DFT results

* As4CdMgSn2 in I-4, no. 82, (121)-oriented surface: r²SCAN+rVV10 surface energy 0.8 J m-2
* Na2Te2Ti3 in I4/mmm, no. 139, (001)-oriented surface: r²SCAN+rVV10 surface energy 0.4 J m-2
* In6Li4Se11 in C2, no. 5: r²SCAN+rVV10 rigidity modulus 15 GPa, modulus of elasticity in tension 39 GPa
* CuNaO3Ti in C2/m, no. 12: HSE06 theoretical Eg 3.1 eV